Li2Si2O5 (space group Ccc2), +3% equibiaxial strain in (001), other strain components zero by PBEsol (remark: doubtful) -> harmonic mean of the directional hole effective masses 4.044 m0, strain energy Es 11.43 meV atom⁻¹
InCuSi (space group I4mm) by rev-vdW-DF2 -> cell volume per atom 17 Å³/atom
In2Ag2SeTe3 (space group P1) by PBEsol -> a-axis lattice constant 6.332 Å, unit cell dimension b 6.356 Å, lattice constant c 7.680 Å, ρ_calc 5.975 g/cc, nearest-neighbor distance averaged over all atoms 2.669 Å
Ta3O2 (space group Aem2) by PBE -> density of states within about 0.4 eV of the Fermi energy 0.178 states/eV per atom
LiNaI6O16 (space group P-4), at 10 gigapascals by PET-OMat-S (machine-learned potential) -> cell volume per atom 13 Å³/atom
Ta2W3Mo (space group Cmm2) by PBEsol -> ΔHf 0.0 eV atom⁻¹
SbVC2, 2D form, ε_biax = +2.4% in plane by optB88-vdW -> calculated lowest direct band-gap energy E_dir 1.245 eV
GaInAsSb (space group Pmm2) by PBEsol -> cell volume per atom 28 Å³/atom
RbPbI2Br (space group P4/mmm), at 2 GPa by LDA -> average electron effective mass 0.14 m0
SnSrNa2O4 (space group P-6m2), under uniaxial strain of -1.6% in the [0001] direction by PBE -> average transverse strain 0.290 %
As4Se3S3, sheet by r2SCAN+rVV10 (remark: doubtful: it includes the strain energy of another functional's geometry) -> ΔHf -0.1 eV atom⁻¹
Pb2SnCd2S5 (space group R3m) by PW91 -> cell volume per atom 24 Å³/atom
Rh2Au2CTe (space group P4mm) by PBEsol (remark: doubtful: it includes the strain energy of another functional's geometry) -> ΔHf 0.7 eV atom⁻¹
Hf2Zr3NbN6 (space group P3m1) by PBE -> density of states within about 0.4 eV of the Fermi energy 0.285 states/eV per atom
BiSbSeTe2, 2D form by HSE06@PBE (remark: doubtful) -> VBM depth below vacuum 5.5 eV
Ga3AlO6 (space group Cm), +2% biaxial strain in the (001) plane by PBE -> a-axis lattice constant 12.56 Å, unit cell dimension b 3.101 Å, lattice constant c 5.786 Å, ρ_calc 5.055 g/cc, nearest-neighbor distance averaged over all atoms 1.889 Å, min. O–1NN distance 1.858 Å